| Crystal | Space group | Theory | Result |
|---|---|---|---|
| Ag2Ta2O3F6 | P212121 | DFT (r2SCAN) | effective mass of electrons 12.00 mₑ |
| LaSbS₃ | Pnma, orthorhombic | DFT (r2SCAN) | average volume of lanthanum atoms by Bader partitioning 21.2 Å3; average volume of antimony atoms by Bader partitioning 20.1 Å3; average volume of sulfur atoms by Bader partitioning 25.8 Å3 |
| RbSrFe₂Br₈ | P1, triclinic | r2SCAN+U+rVV10 | ⟨q_Bader⟩(Rb) 0.87 e; ⟨q_Bader⟩(Sr) 1.61 e; ⟨q_Bader⟩(Fe) 1.31 e; ⟨q_Bader⟩(Br) -0.64 e |
| Cs₂CaP₄O₁₂ | I4̄, tetragonal | DFT (r2SCAN) | effective mass of electrons 0.54 mₑ |